Computed values

According to r²SCAN+SOC, C4H8MgN2O8S (P-1) has a valence-band spin splitting of 0.00 meV, a spin-splitting coefficient α_VB of 0.00 eV Å, a conduction-electron spin splitting of 0.00 meV and a spin-splitting coefficient α_CB of 0.00 eV Å.

According to r²SCAN+SOC, BaGeTeO6 (P-31c) has a valence-band spin splitting of 0.00 meV, a spin-splitting coefficient α_VB of 0.00 eV Å, a conduction-electron spin splitting of 0.00 meV and a spin-splitting coefficient α_CB of 0.00 eV Å.